Calculations on Br at a substitutional site in α-germanium (sublattice concentration 1/54) with HSE06 hybrid DFT (remark: doubtful: it includes the strain energy of another functional's geometry) yield a substitution energy of 2.91 eV. Calculations on an Y-for-Sc substitution (site 3 of 3) in ordered Sc0.75In0.25N (space group Cmmm, #65) (sublattice concentration 1/12) with PET-MAD-S 1.6 (machine-learned potential) yield a substitution energy of 0.70 eV. With DFT-LDA, we obtain for a Sb-for-Pt substitution in Pt2SnTiSe8 (space group P-1, #2) (sublattice concentration 1/4) (remark: doubtful: it includes the strain energy of another functional's geometry) a substitution energy of 0.65 eV. Calculations on a Ga-for-Zn substitution in In2ZnTi (space group P4/mmm, #123) (sublattice concentration 1/8) with DFT (PBEsol) yield a substitution energy of 0.09 eV.